Calculations on a 2D sheet of CrNbSe4 (+1.2% biaxial strain in its plane) with GGA-PBEsol yield a mean nearest-neighbour (NN) spacing of 2.494 Å, a distance between the outermost atomic planes of 3.225 Å, a shortest bond length from Cr to its first coordination sphere of 2.477 Å and a maximum distance from Cr to its first-shell neighbors of 2.490 Å.

With GGA-PBEsol, we obtain for ScGaN2 (space group P3m1) (+3.6% shear strain between [11-20] and [0001]) a mean nearest-neighbour (NN) spacing of 1.992 Å, a shortest bond length from N to its first coordination sphere of 1.944 Å and a maximum distance from N to its first-shell neighbors of 2.124 Å.

Calculations on SrCaTi2O6 (space group P4mm, #99) (+3.6% biaxial strain in the (001) plane, other dimensions held) with GGA-PBEsol yield a mean nearest-neighbour (NN) spacing of 2.046 Å.

With GGA-PBEsol, we obtain for zinc-blende HgSe (space group F-43m) (on the lattice of CdSe) a mean nearest-neighbour (NN) spacing of 2.637 Å and an average of the 4 shortest interatomic distances from the Hg site of 2.637 Å.